DFT results

formula	symmetry	system	functional	remark	energy relative to the Cm order with 33% unlike pairs [meV/atom]
Ga3AlN4	Cm	Cm order with 29% unlike pairs	r²SCAN+D3(BJ)	doubtful: it includes the strain energy of another functional's geometry	-0.717
Cd3HgZnSe5	Cc	-	HSE06	doubtful: it includes the strain energy of another functional's geometry	-3.223
Sn4S5Se3	Cm	Cm order with 50% unlike pairs	PBEsol0	doubtful: it includes the strain energy of another functional's geometry	-5.055
ordered Sn0.125Si0.375Ge0.5	Cm	Cm atomic arrangement with 42% mixed pairs	CHGNet 0.3.0 (machine-learned potential)	-	4.218